## 2×1-reconstructed Si(100) with both atoms of each dimer terminated by one H apiece, inhibitor layer of ethanol (bound by EtOH → C2H5O* + H*, opening a bond of the surface), 1.18 nm² supercell
HSE06-D3(BJ)//r²SCAN+rVV10 results
remark: r2SCAN+rVV10 missed its lab check on layers' densities and losses; this layer may not form
saturation uptake per unit area, until sites run out or further molecules gain over 0.5 eV less than the first: 3.4 molecules per nm²

## a-Al<sub>2</sub>O<sub>3</sub> with a surface OH coverage of 7.2 per nm², inhibitor layer of butyltrihydroxysilane (bound by Si(nBu)(OH)3 + OH* → SiC4H11O3* + H2O), 1.11 nm² supercell
ωB97M-V//r²SCAN+rVV10 results
remark: r2SCAN+rVV10 missed its lab check on layers' densities and losses; one patch of a glass that a learned potential made; sensitive to the site; the slab has a lower form
saturation uptake per unit area, until sites run out or further molecules gain over 1.2 eV less than the first: 3.6 molecules per nm²

## a-SiO<sub>2</sub> with a surface OH coverage of 4.1 per nm², inhibitor layer of 1,2,4-triazole (bound by triazole + OH* → C2H2N3* + H2O), 1.45 nm² supercell
r²SCAN+rVV10 results
remark: this method missed its lab check on layers' densities and losses; one patch of a glass that a learned potential made; the full layer is unfavourable at 200 °C and 100 Pa; the slab has a lower form; this layer may not form
saturation uptake per unit area, until sites run out or further molecules gain over 0.7 eV less than the first: 3.4 molecules per nm²

## Ru(0001), with a quarter layer of O in hcp hollows (2×2), inhibitor layer of (dimethylamino)trimethylsilane (bound by SiMe3(NMe2) → SiC3H9* + C2H6N*), 1.76 nm² cell
RPBE//r²SCAN+rVV10 results
remark: r2SCAN+rVV10 missed its lab check on layers' densities and losses
saturation uptake per unit area, until sites run out or further molecules gain over 0.7 eV less than the first: 1.1 molecules per nm²

## amorphous HfO2 with 6.7 OH per nm², inhibitor layer of HCOOH (bound by HCOOH + OH* → CHO2* + H2O), 1.19 nm² cell
optB88-vdW//r²SCAN+rVV10 results
remark: r2SCAN+rVV10 missed its lab check on layers' densities and losses; one patch of a glass that a learned potential made
saturation uptake per unit area, until sites run out or further molecules gain over 1.0 eV less than the first: 6.7 molecules per nm²

## pristine Cu(111), inhibitor layer of trichloro(propyl)silane (bound by Si(nPr)Cl3 → SiC3H7Cl2* + Cl*), 1.48 nm² supercell
r²SCAN+rVV10 results
remark: this method missed its lab check on layers' densities and losses
saturation uptake per unit area, until sites run out or further molecules gain over 0.5 eV less than the first: 2.0 molecules per nm²

## pristine Mo(110), inhibitor layer of butylamine (bound by BuNH2 → C4H10N* + ½ H2), 1.54 nm² supercell
optB88-vdW//r²SCAN+rVV10 results
remark: r2SCAN+rVV10 missed its lab check on layers' densities and losses
saturation uptake per unit area, until sites run out or further molecules gain over 1.2 eV less than the first: 5.9 molecules per nm²

## non-crystalline Si<sub>3</sub>N<sub>4</sub> with 4.3 surface NH<sub>2</sub> and 4.3 surface NH per square nanometer, inhibitor layer of methanesulfonic acid (bound by MeSO3H + NH2* → CH3SO3* + NH3), 1.16 nm² supercell
optB88-vdW//r²SCAN+rVV10 results
remark: r2SCAN+rVV10 missed its lab check on layers' densities and losses; one patch of a glass that a learned potential made; the slab has a lower form
saturation uptake per unit area, until sites run out or further molecules gain over 0.8 eV less than the first: 3.4 molecules per nm²

## TiN(111) covered by a complete O layer continuing the N sublattice, with H on one third of the O atoms, inhibitor layer of trimethoxy(propyl)silane (bound by Si(nPr)(OMe)3 + H* → SiC5H13O2* + CH4O), 1.62 nm² supercell
optB88-vdW//r²SCAN+rVV10 results
remark: r2SCAN+rVV10 missed its lab check on layers' densities and losses
saturation uptake per unit area, until sites run out or further molecules gain over 0.5 eV less than the first: 1.8 molecules per nm²

## pristine W(110), inhibitor layer of ethanol (bound by EtOH → C2H5O* + ½ H2), 1.48 nm² supercell
rev-vdW-DF2//r²SCAN+rVV10 results
remark: r2SCAN+rVV10 missed its lab check on layers' densities and losses
saturation uptake per unit area, until sites run out or further molecules gain over 1.2 eV less than the first: 6.7 molecules per nm²

## amorphous MoO3 with 4.1 OH per nm² (a model of molybdenum's native oxide), inhibitor layer of butylphosphonic acid (bound by BuPO3H2 + OH* → PC4H10O3* + H2O), 1.46 nm² cell
rev-vdW-DF2//r²SCAN+rVV10 results
remark: r2SCAN+rVV10 missed its lab check on layers' densities and losses; one patch of a glass that a learned potential made; sensitive to the site; some protons have moved
saturation uptake per unit area, until sites run out or further molecules gain over 0.5 eV less than the first: 3.4 molecules per nm²

## pristine Co(0001), inhibitor layer of bis(dimethylamino)dimethylsilane (bound by SiMe2(NMe2)2 → SiC6H17N2* + ½ H2), 1.47 nm² supercell
rev-vdW-DF2//r²SCAN+rVV10 results
remark: r2SCAN+rVV10 missed its lab check on layers' densities and losses; another form might fill its gaps
saturation uptake per unit area, until sites run out or further molecules gain over 0.5 eV less than the first: 1.4 molecules per nm²

## hydroxylated m-ZrO<sub>2</sub>(-111) slab carrying 4.5 bridging OH per nm², inhibitor layer of ethanol (bound by EtOH + OH* → C2H5O* + H2O), 1.33 nm² supercell
r²SCAN+rVV10 results
remark: this method missed its lab check on layers' densities and losses
saturation uptake per unit area, until sites run out or further molecules gain over 0.8 eV less than the first: 4.5 molecules per nm²

## a-WO<sub>3</sub> with 4.1 OH/nm² (W native oxide model), inhibitor layer of butanethiol (bound by BuSH + OH* → C4H9S* + H2O), 1.46 nm² supercell
ωB97M-V//r²SCAN+rVV10 results
remark: r2SCAN+rVV10 missed its lab check on layers' densities and losses; one patch of a glass that a learned potential made; the full layer is unfavourable at 200 °C and 100 Pa; this layer may not form
saturation uptake per unit area, until sites run out or further molecules gain over 0.5 eV less than the first: 4.1 molecules per nm²

## Cu<sub>2</sub>O(100) surface bearing 5.6 bridging OH groups per nm², representing the native oxide of copper, inhibitor layer of ethanol (bound by EtOH + OH* → C2H5O* + H2O), 1.43 nm² supercell
optB88-vdW//r²SCAN+rVV10 results
remark: r2SCAN+rVV10 missed its lab check on layers' densities and losses
saturation uptake per unit area, until sites run out or further molecules gain over 0.5 eV less than the first: 5.6 molecules per nm²